First-principles data

With HSE06 hybrid DFT, we obtain for YRu<sub>2</sub> [P6<sub>3</sub>/mmc] (remark: doubtful: it includes the strain energy of another functional's geometry) a formation energy per atom of -0.34 eV/atom.
Calculations on MoVSe<sub>4</sub> [Pmma] with rev-vdW-DF2 (remark: doubtful: it includes the strain energy of another functional's geometry) yield a formation energy per atom of -0.67 eV/atom.
With WC, we obtain for ordered Cd<sub>0.5</sub>Zn<sub>0.5</sub>S<sub>0.75</sub>Te<sub>0.25</sub>(11-20) surface [R3m] (8.1 Å thick film) a computed bandgap energy of 1.74 eV.
Calculations on La2Au3AgAl4 [P-4m2] with r2SCAN meta-GGA yield a density of electronic states g(E) within roughly 0.4 eV on either side of the Fermi level of 0.501 states/eV per atom.
With DFT (PBEsol), we obtain for As substituting for Se in LiH2SeI [Pmma] (1 in 8) a substitution energy of 1.62 eV.
With DFT (PBEsol), we obtain for the Sn<sub>i</sub><sup>0</sup> defect in Sn<sub>4</sub>Bi<sub>2</sub>P [R-3m] (supercell size: 28 atoms, reference: pure elements) (remark: doubtful) an E<sub>f</sub> of 0.90 eV.
Calculations on a (010) surface slab of Ca<sub>2</sub>Pt<sub>2</sub>Cd (approx. thickness 9 Å, Au instead of the outermost Pt) with HSE06 hybrid DFT (remark: doubtful) yield a density of electronic states g(E) within roughly 0.2 eV on either side of the Fermi level of 0.314 states/eV per atom.
With GAM, we obtain for Au<sub>3</sub>GaSn(010) surface [P2<sub>1</sub>/m] (8.4 Å thick film) (remark: doubtful: it includes the strain energy of another functional's geometry) a surface energy σ of 0.43 J m-2.